Calculated properties

1. aqueous Si(GeH₃)₂F-GeH₃ + HF reaction (Si–Ge cleavage, SiGe cluster model), associative attack at 1 molar etchant, with 3 more water molecules included explicitly: r²SCAN-D4/SMD//B3LYP-D4 (remark: this method missed its lab check; ωB97M-V's barriers for Ge and SiGe are far above those from measured etch rates) ΔG‡(25 °C, largest rise from reactants or any earlier minimum) 76.8 kJ mol⁻¹, log₁₀(k_TST/s⁻¹) per bond (25 °C, [etchant] = 1 M) -0.7
2. the aqueous cleavage of the B-N bond of B(OH)2-NHBH2 (a cluster model of boron nitride) by OH⁻, 3 further explicit waters, etchant at 1 mol/L, associative path: r²SCAN-D4/SMD//B3LYP-D4 (remark: this method missed its lab check) ΔG‡(25 °C, largest rise from reactants or any earlier minimum) 70.2 kJ mol⁻¹, log₁₀(k_TST/s⁻¹) per bond (25 °C, [etchant] = 1 M) 0.5